Computed values

a-InZnO (In:Zn = 1:3), O atom (neighbours Zn at 1.91 Å (which has 4 O), Zn at 1.95 Å (4 O), Zn at 1.96 Å (5 O), Zn at 2.02 Å (4 O); H at 2.14 Å; 2.14 Å from the defect) at interstitial H (charge 0; as H on metal; nearest metals Zn at 1.7 Å, Zn at 2.0 Å, Zn at 2.2 Å, Zn at 2.7 Å and Zn at 2.8 Å); LAK on r2SCAN geometries (remark: a learned potential made the glass; the structure isn't a minimum in HSE06; this form is never the stable one in HSE06); s-orbital spin population in the atom's PAW sphere: 0.005 electrons; p-orbital spin population in the atom's PAW sphere: 0.078 electrons
amorphous InGaZnO<sub>4</sub>, O atom (neighbours Ga at 1.85 Å (which has 4 O), Ga at 1.88 Å (5 O), In at 2.27 Å (4 O); 2.61 Å from the defect) at an O vacancy (charge +1; the missing O was bonded to 2 In, 1 Ga and 1 Zn; nearest metals In at 2.0 Å, Zn at 2.2 Å, Ga at 2.3 Å, In at 2.8 Å and Zn at 3.2 Å); DFT-r2SCAN (remark: a learned potential made the glass; it may ionize in a larger cell; this form is never the stable one in HSE06); s-orbital spin population in the atom's PAW sphere: 0.009 electrons; p-orbital spin population in the atom's PAW sphere: 0.030 electrons
a-GaZnO (Ga:Zn = 2:1), Zn atom (neighbours O at 1.92, 1.97, 2.01 and 2.45 Å; nearest metal Zn at 2.93 Å; 3.8 Å from the defect) at an O vacancy holding one H (charge 0; as H on metal; the missing O was bonded to 2 Ga and 1 Zn; nearest metals Zn at 1.8 Å, Ga at 1.8 Å, Ga at 2.4 Å, Ga at 3.0 Å and Ga at 3.3 Å); HSE06 on r2SCAN geometries (remark: a learned potential made the glass; this form is never the stable one in HSE06); s-orbital spin population in the atom's PAW sphere: -0.003 electrons; p-orbital spin population in the atom's PAW sphere: -0.002 electrons; atomic d spin population ρ<sub>d</sub> within the PAW radius: 0.001 electrons
amorphous In-Ga-Zn oxide (In:Ga:Zn = 1:2:1), Ga atom (neighbours O at 1.80, 1.87 and 1.92 Å; H at 1.58 Å; nearest metal Zn at 2.93 Å; 1.58 Å from the defect) at an O vacancy holding one H (charge 0; as H on metal; the missing O was bonded to 3 In and 1 Ga; nearest metals Ga at 2.2 Å, In at 2.4 Å, In at 2.5 Å, In at 2.6 Å and Zn at 3.1 Å); LAK on r2SCAN geometries (remark: a learned potential made the glass; it may ionize in a larger cell; this form is never the stable one in HSE06); s-orbital spin population in the atom's PAW sphere: 0.004 electrons; p-orbital spin population in the atom's PAW sphere: 0.008 electrons; atomic d spin population ρ<sub>d</sub> within the PAW radius: 0.001 electrons
a-InGaO (In:Ga = 1:5), In atom (neighbours O at 2.13, 2.14, 2.16, 2.17, 2.22 and 2.43 Å; nearest metal Ga at 3.06 Å; 3.64 Å from the defect) at an O vacancy (charge +1; the missing O was bonded to 3 Ga; nearest metals Ga at 1.5 Å, Ga at 2.4 Å, Ga at 2.7 Å, Ga at 2.8 Å and Ga at 3.1 Å); DFT-r2SCAN (remark: a learned potential made the glass; it may ionize in a larger cell; this form is never the stable one in HSE06); s-orbital spin population in the atom's PAW sphere: 0.004 electrons; p-orbital spin population in the atom's PAW sphere: 0.001 electrons; atomic d spin population ρ<sub>d</sub> within the PAW radius: 0.000 electrons
amorphous 5:1:6 indium-gallium-zinc oxide, O atom (neighbours Zn at 2.11 Å (which has 4 O), In at 2.14 Å (5 O), In at 2.15 Å (4 O), In at 2.17 Å (6 O); 2.61 Å from the defect) at an O vacancy (charge +1; the missing O was bonded to 1 In and 3 Zn; nearest metals Zn at 1.8 Å, In at 2.0 Å, Zn at 2.5 Å, Zn at 2.8 Å and Zn at 3.7 Å); HSE06 on r2SCAN geometries (remark: a learned potential made the glass; it may ionize in a larger cell; this form is never the stable one in HSE06); s-orbital spin population in the atom's PAW sphere: 0.009 electrons; p-orbital spin population in the atom's PAW sphere: 0.063 electrons
amorphous 2:1:3 indium-gallium-zinc oxide, O atom (neighbours Ga at 1.81 Å (which has 4 O), Zn at 2.03 Å (4 O), In at 2.13 Å (4 O), Zn at 2.37 Å (4 O); 3.45 Å from the defect) at an O vacancy (charge +1; the missing O was bonded to 2 In and 1 Zn; nearest metals In at 2.1 Å, In at 2.3 Å, Zn at 2.3 Å, In at 3.0 Å and In at 3.2 Å); DFT-r2SCAN (remark: a learned potential made the glass; this form is never the stable one in HSE06); s-orbital spin population in the atom's PAW sphere: 0.005 electrons; p-orbital spin population in the atom's PAW sphere: 0.046 electrons
amorphous 2:3:1 indium-gallium-zinc oxide, H atom (neighbours Zn at 1.85 Å (which has 5 O), Zn at 1.86 Å (4 O); nearest O at 2.57 and 2.58 Å) with the most spin in its sphere at interstitial H (charge 0; as H on metal; nearest metals Zn at 1.9 Å, Zn at 1.9 Å, In at 2.8 Å, In at 3.0 Å and Ga at 3.2 Å); DFT-r2SCAN (remark: a learned potential made the glass; this form is never the stable one in HSE06); s-orbital spin population in the atom's PAW sphere: 0.194 electrons